Computed values

When the formation of [In(C<sub>2</sub>H<sub>2</sub>O<sub>2</sub>S)(H<sub>2</sub>O)<sub>4</sub>]⁺ from [In(H<sub>2</sub>O)<sub>6</sub>]³⁺ and C<sub>2</sub>H<sub>2</sub>O<sub>2</sub>S²⁻ in aqueous solution with release of 2 H<sub>2</sub>O (ligand, in any protonation state: thioglycolate) is calculated with r2SCAN-D4/SMD//B3LYP-D4 with no outer waters (remark: the same calculation in ωB97M-V/SMD missed its lab check; the method's mean absolute error on like measurements is 8.8 log units), the log10 of the binding constant at 25 °C is 37.7.